First-principles data

amorphous Ga-Zn-O with Ga:Zn = 5:1, O atom (bonded to 3 Ga at 1.85 to 1.97 Å) (the lower in coupling of 2 such), non-defective cell, melt-quench realization 2 by HSE06 on r²SCAN geometries (remark: such values missed their lab check; a learned potential made the glass) -> C_Q(¹⁷O) 5.94 MHz
C1 Si1 (space group P6₃mc), quadruple Shockley stacking fault (4SSF) (4,4) on the (0001) plane, 4H polytype, Zhdanov notation read towards the Si face by PBEsol on r²SCAN geometries (remark: not checked against measurements) -> planar fault energy 15.8 mJ/m²
pristine Ag(111) surface, etch step HCl(g) → Cl (on 3 Ag) + H (on 3 Ag) (HCl breaking its H-Cl bond), simulation cell with a 1.15 nm² cross-section parallel to the surface by r²SCAN+rVV10 (remark: not checked against measurements) -> pre-reaction adsorption energy, negative for a bound state -0.24 eV, energy of reaction, separated reactants to product -0.93 eV
freestanding ZrO₂ membrane with (011) faces and 8 cation layers, derived from the polar oIII polymorph (Pca2_1), polar c axis, -3% in-plane biaxial strain, 1 OH⁻ on the P+ face and 1 H⁺ on the P− face per 36 Å² by r²SCAN+rVV10 (remark: not checked against measurements; it may have no barrier to the lower form; only metastable) -> ⟨q_Bader⟩ of cations in cation layer 1 (numbered from the surface that P points to) 2.63 e, ⟨q_Bader⟩ of cations in cation layer 2 (numbered from the surface that P points to) 2.65 e, ⟨q_Bader⟩ of cations in cation layer 3 (numbered from the surface that P points to) 2.67 e, ⟨q_Bader⟩ of cations in cation layer 4 (numbered from the surface that P points to) 2.66 e, ⟨q_Bader⟩ of cations in cation layer 5 (numbered from the surface that P points to) 2.68 e, ⟨q_Bader⟩ of cations in cation layer 6 (numbered from the surface that P points to) 2.69 e